GaAlN2 [#156], (11-20) surface, 4.7 Å thin film / PBE+D3(BJ) / ionization potential 5.46 eV
GeI2 [#166], free-standing 2D crystal, number of layers: 3 / rev-vdW-DF2 / ionization potential 5.95 eV